Calculated properties

GGA-PBEsol run on α-cristobalite SiO2(101) with 4.9 single silanols per nm², band of the O-H stretch of weakly hydrogen-bonded OH bonded to Si (the higher in wavenumber of 2 such; one mode per cell) at the reacting site after the step O-Ru(C5H5)* + H2O + H2O → O-Ru(OH)* + CpH + H2O (earlier: RuCp2 binds at O-H and loses Cp as CpH), 1.6 nm² cell (remark: the product may have lower forms) finished: average length of the bonds undergoing the stretching vibration = 0.982 angstrom